crystal; symmetry; case; functional; remark; result
CuLaSrTe2Se; Cmcm; -; r2SCAN+rVV10; without LO-TO splitting; highest optical phonon frequency at Γ 177 cm^-1
wurtzite ZnSe; -; hole transport; r2SCAN + SOC; -; maximum S²σ/τ at 600 K for abs(S) ≥ 100 μV/K 17 ×10¹⁰ W/(m K² s)
Cu2Ba4O7; P2_1/c; -; hybrid DFT (HSE06); -; "ε∞ 5.00; index of refraction 2.24; optical anisotropy Δn 0.075; below-bandgap Fresnel reflectance 0.146; clamped-ion polarisability 28.5 Å³ per formula unit"
CuLaSrSeS2; Cmcm; -; r2SCAN+rVV10; has imaginary modes; "frequency of the most unstable phonon mode -31 cm^-1; maximum phonon frequency 295 cm^-1; highest LO phonon frequency at Γ 295 cm^-1"
SbSe2; C2/m; -; r2SCAN+rVV10; -; "√⟨u_a²⟩ of Sb at 298 K 0.141 angstrom; rms displacement of Sb along the b axis at 298 K 0.141 angstrom; rms vibrational amplitude of antimony in the c direction at 298 K 0.143 angstrom; √⟨u_a²⟩ of Se at 298 K 0.124 angstrom; rms displacement of Se along the b axis at 298 K 0.124 angstrom; rms vibrational amplitude of selenium in the c direction at 298 K 0.130 angstrom"
AlAgCaF6; P-31c; hole transport; HSE06 + SOC; The holes are so heavy that they may hop rather than move in bands, which the calculation assumes; "Seebeck coefficient at room temperature and a carrier concentration of 1e+18 cm⁻³ 807 uV/K; Seebeck coefficient at room temperature and a carrier concentration of 1e+19 cm⁻³ 608 uV/K; Seebeck coefficient at room temperature and a carrier concentration of 1e+20 cm⁻³ 410 uV/K; Seebeck coefficient at room temperature and a carrier concentration of 1e+21 cm⁻³ 211 uV/K"
Rh3W; P6_3/mmc; -; DFT (r2SCAN); -; "percentage lattice strain Δa/a at 1% volume dilatation 0.36; relative change in cell parameter c (%) for a relative volume change of 1% 0.27"
Rh2O3(II)-type In2O3; -; -; DFT (r2SCAN); -; "vibrational free energy at 50 K 60 meV atom⁻¹; vibrational free energy at 100 K 59 meV atom⁻¹; vibrational free energy at 200 K 49 meV atom⁻¹; vibrational free energy at 298 K 31 meV atom⁻¹; vibrational free energy at 600 K -60 meV atom⁻¹; vibrational free energy at 1000 K -237 meV atom⁻¹"